compound & symmetry & method & result \\
\hline
Ag3 F7 Ge1 & Cm, no. 8 & DFT (r2SCAN) & K$_0$ 46 GPa \\
RbKBa2Br6 & R3 & r²SCAN+rVV10 & nearest-neighbour Ba–Br distance 3.18 angstrom; nearest-neighbour K–Br distance 3.25 angstrom; nearest-neighbour Rb–Br distance 3.35 angstrom \\